Calculated properties

When electron transport in BiSbTe₃ (space group R3m) is calculated with r2SCAN + SOC (remark: The undoped crystal's own electrons and holes change the coefficient by 10 μV/K or more up to 10¹⁹ per cm³ at 300 K, up to 10¹⁹ at 600 K and up to 10²⁰ at 900 K, and the second set's often at heavier doping and lower temperature too. Those values, of which some even have their sign reversed, hang on the gap, and on giving electrons and holes the same relaxation time. r2SCAN usually makes a gap too narrow. HSE06 gives these bands a gap of 0.06 eV), the thermoelectric power (TEP) at 900 K with doping of 1e+18 per cubic centimetre is 19 μV/K and the thermoelectric power (TEP) at 900 K with doping of 1e+19 per cubic centimetre is 2 μV/K.

When holes in rhodium bromide (space group C2/m) is calculated with HSE06 + SOC, the thermoelectric power (TEP) at 900 K with doping of 1e+18 per cubic centimetre is 801 μV/K, the thermoelectric power (TEP) at 900 K with doping of 1e+19 per cubic centimetre is 603 μV/K, the thermoelectric power (TEP) at 900 K with doping of 1e+20 per cubic centimetre is 405 μV/K and the thermoelectric power (TEP) at 900 K with doping of 1e+21 per cubic centimetre is 207 μV/K.

We ran r2SCAN + SOC on holes in Ba₆Nb₂O₁₁ (space group P1) (remark: The holes are so heavy that they may hop rather than move in bands, which the calculation assumes) and found that its thermoelectric power (TEP) at 900 K with doping of 1e+18 per cubic centimetre is 798 μV/K, its thermoelectric power (TEP) at 900 K with doping of 1e+19 per cubic centimetre is 599 μV/K, its thermoelectric power (TEP) at 900 K with doping of 1e+20 per cubic centimetre is 401 μV/K and its thermoelectric power (TEP) at 900 K with doping of 1e+21 per cubic centimetre is 199 μV/K.

When holes in Pt3In2 (space group P63/mmc) is calculated with r2SCAN + SOC (remark: The undoped crystal's own electrons and holes change the coefficient by 10 μV/K or more up to 10²¹ per cm³ at 300 K, up to 10²¹ at 600 K and up to 10²¹ at 900 K, and the second set's often at heavier doping and lower temperature too. Those values, of which some even have their sign reversed, hang on the overlap, and on giving electrons and holes the same relaxation time), the thermoelectric power (TEP) at 900 K with doping of 1e+20 per cubic centimetre is -5 μV/K.

When holes in zircon lutetium vanadate is calculated with HSE06 + SOC, the thermoelectric power (TEP) at 900 K with doping of 1e+18 per cubic centimetre is 873 μV/K, the thermoelectric power (TEP) at 900 K with doping of 1e+19 per cubic centimetre is 674 μV/K, the thermoelectric power (TEP) at 900 K with doping of 1e+20 per cubic centimetre is 476 μV/K and the thermoelectric power (TEP) at 900 K with doping of 1e+21 per cubic centimetre is 282 μV/K.

When holes in Mg₂Ir₅B₂As (space group P4/mbm) is calculated with r2SCAN + SOC (remark: The undoped crystal's own electrons and holes change the coefficient by 10 μV/K or more up to 10²¹ per cm³ at 300 K, up to 10²¹ at 600 K and up to 10²¹ at 900 K, and the second set's often at heavier doping and lower temperature too. Those values, of which some even have their sign reversed, hang on the overlap, and on giving electrons and holes the same relaxation time. r2SCAN can close a real gap), the thermoelectric power (TEP) at 900 K with doping of 1e+18 per cubic centimetre is -5 μV/K, the thermoelectric power (TEP) at 900 K with doping of 1e+19 per cubic centimetre is -5 μV/K, the thermoelectric power (TEP) at 900 K with doping of 1e+20 per cubic centimetre is -5 μV/K and the thermoelectric power (TEP) at 900 K with doping of 1e+21 per cubic centimetre is -7 μV/K.

When holes in BaAu₂SnS₄ (space group C222₁) is calculated with r2SCAN + SOC (remark: The undoped crystal's own electrons and holes change the coefficient by 10 μV/K or more up to 10¹⁸ per cm³ at 900 K, and the second set's often at heavier doping and lower temperature too. Those values hang on the gap, and on giving electrons and holes the same relaxation time. r2SCAN usually makes a gap too narrow. HSE06 gives these bands a gap of 1.40 eV), the thermoelectric power (TEP) at 900 K with doping of 1e+21 per cubic centimetre is 49 μV/K.

We ran HSE06 + SOC on holes in Y₃Rh₉Sn₃Si₂ (space group P6̄2m) and found that its thermoelectric power (TEP) at 900 K with doping of 1e+20 per cubic centimetre is -9 μV/K.